Crystal & Symmetry & Theory & Result \\
\hline
Np$_3$ScK$_4$Se$_8$ & R-3m & r²SCAN+rVV10 & magnetisation μ$_{0M}$ 0.30 T \\
FeCoPt3 & P21/m & r2SCAN & plasma frequency ω$_p$ 4.52 eV; root-mean-square Fermi velocity 5.15 ×10⁵ m/s; interconnect figure of merit ρλ 15.4 ×10⁻¹⁶ Ω m²; ω$_p$,min 4.20 eV; maximum plasma frequency 4.72 eV; best-axis ρλ 14.2 ×10⁻¹⁶ Ω m² \\